{"compound": "BaCa2LaCu", "space_group": "No. 123", "method": "MACE-MPA-0 (machine-learned potential)", "Voigt–Reuss–Hill shear modulus [GPa]": 10.85, "Young's modulus E in the Hill approximation [GPa]": 27.79, "single-crystal elastic constant C11 [GPa]": 35.04, "single-crystal elastic constant C12 [GPa]": 11.79, "single-crystal elastic constant C13 [GPa]": 14.08, "single-crystal elastic constant C33 [GPa]": 40.62}
{"compound": "Ag2GaAlO4", "space_group": "No. 164", "method": "GGA-PBEsol", "Voigt–Reuss–Hill shear modulus [GPa]": 55.73, "Young's modulus E in the Hill approximation [GPa]": 150.1, "single-crystal elastic constant C11 [GPa]": 269.9, "single-crystal elastic constant C12 [GPa]": 88.19, "single-crystal elastic constant C13 [GPa]": 80.02}
{"compound": "MgWRh2", "space_group": "P4/mmm", "method": "PET-OMat-S (machine-learned potential)", "Voigt–Reuss–Hill shear modulus [GPa]": 89.33, "Young's modulus E in the Hill approximation [GPa]": 227.2, "single-crystal elastic constant C11 [GPa]": 312.7, "single-crystal elastic constant C12 [GPa]": 91.81, "single-crystal elastic constant C13 [GPa]": 119.4, "single-crystal elastic constant C33 [GPa]": 216.9}
{"compound": "Hg4SSe3", "space_group": "No. 156", "method": "GGA-PBEsol", "Voigt–Reuss–Hill shear modulus [GPa]": 14.20, "Young's modulus E in the Hill approximation [GPa]": 39.09, "single-crystal elastic constant C11 [GPa]": 72.79, "single-crystal elastic constant C12 [GPa]": 46.47, "single-crystal elastic constant C13 [GPa]": 38.04, "single-crystal elastic constant C33 [GPa]": 84.84}
{"compound": "Y4ZrTiZn6", "space_group": "No. 12", "method": "SevenNet-l3i5 (machine-learned potential)", "Voigt–Reuss–Hill shear modulus [GPa]": 26.42, "Young's modulus E in the Hill approximation [GPa]": 70.61, "Poisson's ratio (Hill)": 0.336, "longitudinal sound speed in the polycrystalline material [km/s]": 4.277, "shear sound speed (polycrystalline) [km/s]": 2.123, "Debye temperature from elastic constants [K]": 257.4}
{"compound": "PbGeSi3", "space_group": "R3m", "method": "PET-MAD-S 1.6 (machine-learned potential)", "Voigt–Reuss–Hill shear modulus [GPa]": 35.20, "Young's modulus E in the Hill approximation [GPa]": 89.17, "single-crystal elastic constant C11 [GPa]": 111.4, "single-crystal elastic constant C12 [GPa]": 38.05, "single-crystal elastic constant C13 [GPa]": 35.18, "single-crystal elastic constant C33 [GPa]": 135.4}
{"compound": "In3Al2PSb4", "space_group": "No. 160", "method": "PET-OMat-S (machine-learned potential)", "Voigt–Reuss–Hill shear modulus [GPa]": 21.58, "Young's modulus E in the Hill approximation [GPa]": 55.62, "single-crystal elastic constant C11 [GPa]": 75.95, "single-crystal elastic constant C12 [GPa]": 29.71, "single-crystal elastic constant C13 [GPa]": 24.25, "single-crystal elastic constant C33 [GPa]": 86.34}
{"compound": "Sn3S5Se", "space_group": "No. 157", "method": "PET-OMAD-S+D3(BJ) (machine-learned potential)", "Voigt–Reuss–Hill shear modulus [GPa]": 25.23, "Young's modulus E in the Hill approximation [GPa]": 63.59, "single-crystal elastic constant C11 [GPa]": 126.7, "single-crystal elastic constant C12 [GPa]": 40.41, "single-crystal elastic constant C13 [GPa]": 23.72, "single-crystal elastic constant C33 [GPa]": 39.72}
{"compound": "KRb3Cl4F4", "space_group": "Amm2", "method": "GGA-PBEsol", "Voigt–Reuss–Hill shear modulus [GPa]": 8.89, "Young's modulus E in the Hill approximation [GPa]": 23.51, "Γ-point frequency of the computational cell's topmost phonon branch [cm⁻¹]": 427.1, "energy relative to the composition-weighted average of RbClF and KClF in their I4/mmm forms [meV per atom]": 3.442, "Poisson's ratio (Hill)": 0.322, "longitudinal sound speed in the polycrystalline material [km/s]": 3.361}
{"compound": "ZrPt2O6", "space_group": "No. 162", "method": "GGA-PBEsol", "Voigt–Reuss–Hill shear modulus [GPa]": 88.47, "Young's modulus E in the Hill approximation [GPa]": 234.0, "single-crystal elastic constant C11 [GPa]": 385.5, "single-crystal elastic constant C12 [GPa]": 202.7, "single-crystal elastic constant C13 [GPa]": 182.5}
{"compound": "MgLaNO", "space_group": "No. 123", "method": "PET-OMAD-S (machine-learned potential)", "Voigt–Reuss–Hill shear modulus [GPa]": 61.15, "Young's modulus E in the Hill approximation [GPa]": 163.3, "single-crystal elastic constant C11 [GPa]": 229.4, "single-crystal elastic constant C12 [GPa]": 137.9, "single-crystal elastic constant C13 [GPa]": 128.5, "single-crystal elastic constant C33 [GPa]": 238.5}
{"compound": "Cd5STe4", "space_group": "I-4m2", "method": "PET-OMAD-S (machine-learned potential)", "Voigt–Reuss–Hill shear modulus [GPa]": 14.84, "Young's modulus E in the Hill approximation [GPa]": 39.96, "single-crystal elastic constant C11 [GPa]": 68.13, "single-crystal elastic constant C12 [GPa]": 25.29, "single-crystal elastic constant C13 [GPa]": 37.22, "single-crystal elastic constant C33 [GPa]": 54.95}
{"compound": "Cr4Zn", "space_group": "No. 87", "method": "MACE-MPA-0 (machine-learned potential)", "Voigt–Reuss–Hill shear modulus [GPa]": 81.86, "Young's modulus E in the Hill approximation [GPa]": 204.6, "single-crystal elastic constant C11 [GPa]": 238.5, "single-crystal elastic constant C12 [GPa]": 75.81, "single-crystal elastic constant C13 [GPa]": 85.65, "single-crystal elastic constant C33 [GPa]": 256.9}
{"compound": "Sc4NSe3", "space_group": "No. 65", "method": "MACE-MPA-0 (machine-learned potential)", "Voigt–Reuss–Hill shear modulus [GPa]": 58.59, "Young's modulus E in the Hill approximation [GPa]": 144.9, "Poisson's ratio (Hill)": 0.236, "longitudinal sound speed in the polycrystalline material [km/s]": 5.867, "shear sound speed (polycrystalline) [km/s]": 3.447, "Debye temperature from elastic constants [K]": 433.0}
{"compound": "RbAsTe2", "space_group": "No. 160", "method": "PET-MAD-S 1.6+D3(BJ) (machine-learned potential)", "Voigt–Reuss–Hill shear modulus [GPa]": 17.12, "Young's modulus E in the Hill approximation [GPa]": 43.61, "single-crystal elastic constant C11 [GPa]": 50.70, "single-crystal elastic constant C12 [GPa]": 21.56, "single-crystal elastic constant C13 [GPa]": 21.52, "single-crystal elastic constant C33 [GPa]": 58.91}
{"compound": "CdCoCu4O6", "space_group": "No. 25", "method": "SevenNet-l3i5 (machine-learned potential)", "remark": "not the ground state", "Voigt–Reuss–Hill shear modulus [GPa]": 28.17, "Young's modulus E in the Hill approximation [GPa]": 74.38, "Poisson's ratio (Hill)": 0.320, "longitudinal sound speed in the polycrystalline material [km/s]": 4.082, "shear sound speed (polycrystalline) [km/s]": 2.100, "Debye temperature from elastic constants [K]": 312.0}
{"compound": "CaZrIr2", "space_group": "No. 123", "method": "SevenNet-l3i5 (machine-learned potential)", "Voigt–Reuss–Hill shear modulus [GPa]": 37.28, "Young's modulus E in the Hill approximation [GPa]": 99.13, "single-crystal elastic constant C11 [GPa]": 166.4, "single-crystal elastic constant C12 [GPa]": 75.83, "single-crystal elastic constant C13 [GPa]": 60.58, "single-crystal elastic constant C33 [GPa]": 149.9}
{"compound": "SrCd2H6", "space_group": "P-31m", "method": "PET-OMat-S+D3(BJ) (machine-learned potential)", "Voigt–Reuss–Hill shear modulus [GPa]": 9.77, "Young's modulus E in the Hill approximation [GPa]": 26.98, "single-crystal elastic constant C11 [GPa]": 62.56, "single-crystal elastic constant C12 [GPa]": 36.63, "single-crystal elastic constant C13 [GPa]": 27.00, "single-crystal elastic constant C33 [GPa]": 43.89}
{"compound": "ErRh2PtB", "space_group": "P4/mmm", "method": "PET-OMat-S (machine-learned potential)", "Voigt–Reuss–Hill shear modulus [GPa]": 73.53, "Young's modulus E in the Hill approximation [GPa]": 195.1, "single-crystal elastic constant C11 [GPa]": 307.6, "single-crystal elastic constant C12 [GPa]": 132.9, "single-crystal elastic constant C13 [GPa]": 116.8, "single-crystal elastic constant C33 [GPa]": 343.1}
{"compound": "barium aluminum tantalate (Ba2AlTaO6)", "space_group": "No. 225", "method": "GGA-PBEsol", "Voigt–Reuss–Hill shear modulus [GPa]": 104.6, "Young's modulus E in the Hill approximation [GPa]": 261.8, "single-crystal elastic constant C11 [GPa]": 275.0, "single-crystal elastic constant C12 [GPa]": 126.1, "single-crystal elastic constant C44 [GPa]": 131.4}
{"compound": "Mo2Ru3Ni", "space_group": "P-6m2", "method": "SevenNet-l3i5 (machine-learned potential)", "Voigt–Reuss–Hill shear modulus [GPa]": 41.58, "Young's modulus E in the Hill approximation [GPa]": 117.5, "single-crystal elastic constant C11 [GPa]": 287.1, "single-crystal elastic constant C12 [GPa]": 213.2, "single-crystal elastic constant C13 [GPa]": 161.6, "single-crystal elastic constant C33 [GPa]": 381.3}
{"compound": "WTiSi2", "space_group": "No. 11", "method": "PET-OMat-S (machine-learned potential)", "Voigt–Reuss–Hill shear modulus [GPa]": 89.48, "Young's modulus E in the Hill approximation [GPa]": 231.2, "Poisson's ratio (Hill)": 0.292, "longitudinal sound speed in the polycrystalline material [km/s]": 6.079, "shear sound speed (polycrystalline) [km/s]": 3.297, "Debye temperature from elastic constants [K]": 448.9}
{"compound": "TiWRuC", "space_group": "No. 187", "method": "SevenNet-l3i5 (machine-learned potential)", "Voigt–Reuss–Hill shear modulus [GPa]": 68.09, "Young's modulus E in the Hill approximation [GPa]": 188.4, "single-crystal elastic constant C11 [GPa]": 360.8, "single-crystal elastic constant C12 [GPa]": 203.3, "single-crystal elastic constant C13 [GPa]": 224.2, "single-crystal elastic constant C33 [GPa]": 415.2}
{"compound": "antifluorite lithium sulfide", "space_group": "No. 225", "method": "GGA-PBEsol", "Voigt–Reuss–Hill shear modulus [GPa]": 33.62, "Young's modulus E in the Hill approximation [GPa]": 79.65, "single-crystal elastic constant C11 [GPa]": 85.83, "single-crystal elastic constant C12 [GPa]": 20.20, "single-crystal elastic constant C44 [GPa]": 34.17}